Calculations on the cesium lithium antimonide Cs2LiSb (Cmcm) with PET-OMat-S (machine-learned potential) yield a Voigt–Reuss–Hill shear modulus of 4.37 GPa, a Hill-averaged Young's modulus of 11.62 GPa, a VRH Poisson's ratio of 0.330, a speed of sound (longitudinal, polycrystalline) of 2.171 km s⁻¹, a transverse acoustic velocity v_T in polycrystalline form of 1.092 km s⁻¹ and a θ_D from elastic constants of 102.7 K.

Calculations on the (100) facet of Ba2LaRh intermetallic (P4/nmm) (10.2 Å thick layer) with DFT-PBEsol yield a surface energy γ of 0.64 J m-2.

With hybrid DFT (HSE06), we obtain for a 2D sheet of VSe2H a computed max. energy gap near E_F of 2.415 eV and a computed HOMO-LUMO gap of 2.415 eV.

Calculations on the neutral Zn vacancy (VZn) in LaScZn4 intermetallic (F-43m) (24-site supercell, all Δμ = 0 relative to the elemental phases) with r²SCAN+SOC yield a formation energy of 1.40 eV.

With DFT-PBEsol, we obtain for the (10-10) surface of IrNi5 (P-62m) (15.0 Å film) a surface energy γ of 2.50 J m-2.

Calculations on the hafnium titanium molybdenum nitride HfTi2MoN4 (P-3m1) with DFT-PBEsol yield a volume of 10.2 Å³/atom.

With DFT-PBEsol, we obtain for a neutral Y vacancy in YTiIr2Al (I-4m2) (25-atom cell, from the pure elements) a formation energy of 4.29 eV.

With DFT-PBEsol, we obtain for the (11-20) facet of Ni2AgAl3 intermetallic (P3m1) (4.2 Å thick layer) a computed bandgap energy of 0.00 eV.

With r²SCAN+SOC, we obtain for the (110) facet of Y5IrZn4 intermetallic (P4/mmm) (7.4 Å thick layer) a vacuum work function of 3.59 eV.

Calculations on In2SiO5 (P-1) with DFT (r2SCAN) yield an a-axis length of 6.292 Å, a cell parameter along the b axis of 7.685 Å and a c of 8.609 Å.

Calculations on V5Se4 (I4/m) with DFT (LDA) yield an electronic density of states near the Fermi level (within about 0.4 eV) of 0.791 states/eV per atom.

With DFT (r2SCAN), we obtain for Mn3FeB3C (Pm) a B–neighbour distance averaged over the 2 closest atoms of 1.744 Å and a C–neighbour distance averaged over the 2 closest atoms of 1.673 Å.

Calculations on a neutral Pd vacancy (site 2 of 4) in Pd9AuIn2 (P4/mmm) (24-atom cell) with DFT (r2SCAN) yield an average outward displacement of the defect's nearest neighbors of -0.030 Å and a maximum host-atom displacement of 0.049 Å.

With DFT-PBEsol, we obtain for a neutral Li interstitial in Sr2TiCrO6 (Fm-3m) (40-atom cell) a maximum host-atom displacement of 0.325 Å.

With PET-OMat-S (machine-learned potential), we obtain for TaV3Ir2Co4 intermetallic (Amm2) a transverse acoustic velocity v_T in polycrystalline form of 2.632 km s⁻¹ and a θ_D from elastic constants of 375.7 K.

Calculations on the (110) facet of molybdenum dioxide (MoO2) (Fm-3m) (8.7 Å thick layer) with HISS yield a magnetization M of 0.67 μB/atom.